TaW2Mo [Imm2, orthorhombic], neutral vacant Mo site (VMo), 36-site supercell by HSE06 hybrid DFT => density of states within about 0.4 eV of the Fermi level 0.412 states/eV per atom
ScHf3Al8 [P3m1, trigonal], neutral vacant Al site (VAl) (site 2 of 4), 36-site supercell by r2SCAN meta-GGA => density of states within about 0.4 eV of the Fermi level 0.497 states/eV per atom
Ru3IrNiAl5 [P4mm, tetragonal] by HSE06 hybrid DFT => density of states within about 0.4 eV of the Fermi level 0.300 states/eV per atom
ScVIr6 [P4/mmm, tetragonal] by SOGGA => density of states within about 0.4 eV of the Fermi level 0.753 states/eV per atom, energy of mixing from VIr3 and ScIr3 in the Pm-3m structure -19.47 meV/atom
TiMoN [P4/nmm], Sb substituting for Mo, 1 in 8 by r2SCAN meta-GGA => density of states within about 0.4 eV of the Fermi level 0.526 states/eV per atom
TaMo6 [R-3, rhombohedral] by r2SCAN meta-GGA => density of states within about 0.4 eV of the Fermi level 0.514 states/eV per atom
D03 Fe3Si, Pt dopant on a Fe site (PtFe) (next to 4 Fe and 4 Si), 1 out of 24 by DFT (PBEsol) => density of states within about 0.4 eV of the Fermi level 0.835 states/eV per atom, spin polarisation near the Fermi level 15.09 %, net spin moment of the cell 37.99 μB, largest spin moment on one atom 2.548 μB
Y2Fe2Ga [P2/m, monoclinic] by r2SCAN meta-GGA => density of states within about 0.4 eV of the Fermi level 0.819 states/eV per atom
Sn2AsTe [P-3m1, trigonal], neutral vacant Sn site (VSn) (next to 6 Te), 36-site supercell by optB88-vdW => density of states within about 0.4 eV of the Fermi level 0.457 states/eV per atom
Ni2Cu3Al3 [P-62m, hexagonal], neutral Al antisite on the Ni site (AlNi), 24-site supercell by DFT (PBEsol) => density of states within about 0.4 eV of the Fermi level 0.229 states/eV per atom
Zr2Ti2CuAg [P4mm] by DFT (PBEsol) => density of states within about 0.4 eV of the Fermi level 0.924 states/eV per atom, shear modulus (Hill average) 43.87 GPa, Young's modulus (Hill average) 117.3 GPa, energy of mixing from ZrTiAg and ZrTiCu in the P4/nmm structure 8.515 meV/atom, Poisson's ratio (Hill average) 0.337, longitudinal speed of sound in a polycrystal 5.027 km/s
Fe2O3 [R-3c, rhombohedral], Sb dopant on a Fe site (SbFe), 1 out of 16 by r2SCAN meta-GGA (remark: doubtful) => density of states within about 0.4 eV of the Fermi level 0.325 states/eV per atom, spin polarisation near the Fermi level -97.22 %, net spin moment of the cell 73 μB, largest spin moment on one atom 4.039 μB
Mg3Y3PtSi2 [P-62m, hexagonal], neutral Y antisite on the Mg site (YMg), 27-site supercell by OFR2 => density of states within about 0.4 eV of the Fermi level 0.377 states/eV per atom
SbP [P-1, triclinic], neutral P antisite on the Sb site (PSb), 36-site supercell by rVV10 (remark: doubtful: the cells may differ in a second way, such as a distortion that only some of them made, so their differences needn't come from the stated change) => density of states within about 0.4 eV of the Fermi level 0.176 states/eV per atom
fluorite-type CoSi2 [Fm-3m], Cd substituting for Si, 6.25% Cd by HSE06 hybrid DFT => density of states within about 0.4 eV of the Fermi level 0.310 states/eV per atom
Y4Rh3Pd [P4/mmm] by HSE06 hybrid DFT => density of states within about 0.4 eV of the Fermi level 0.440 states/eV per atom
NbWAl6 [C2/m, monoclinic], neutral vacant Al site (VAl) (next to 8 Al, 3 Nb and 1 W), 24-site supercell by DFT (PBEsol) => density of states within about 0.4 eV of the Fermi level 0.268 states/eV per atom
Ca5GaGe2 [I4/mcm, tetragonal], Sb dopant on a Ge site (SbGe), 1 out of 8 by HSE12s => density of states within about 0.4 eV of the Fermi level 0.478 states/eV per atom
alpha-MoB2, Se dopant on a B site (SeB), 1 out of 16 by DFT (PBEsol) => density of states within about 0.4 eV of the Fermi level 0.522 states/eV per atom
La4Pt3Ag [Pmm2, orthorhombic], Pb dopant on an Ag site (PbAg), 1 out of 4 by r2SCAN meta-GGA => density of states within about 0.4 eV of the Fermi level 0.734 states/eV per atom
CaPd12 [P6/mmm, hexagonal], Ni dopant on a Pd site (NiPd) (10-fold site), 1 out of 36 by GAM => density of states within about 0.4 eV of the Fermi level 1.465 states/eV per atom, spin polarisation near the Fermi level -14.77 %, largest spin moment on one atom 0.968 μB
SrCa5Mg4 [P4/mmm] by r²SCAN+SOC => density of states within about 0.4 eV of the Fermi level 0.888 states/eV per atom
LaFe2Ga9 [P6/mmm, hexagonal], neutral vacant Ga site (VGa) (10-fold site), 24-site supercell by DFT (PBEsol) => density of states within about 0.4 eV of the Fermi level 0.480 states/eV per atom
BaAuGe [P6_3/mmc, hexagonal] by DFT (PBEsol) => density of states within about 0.4 eV of the Fermi level 0.729 states/eV per atom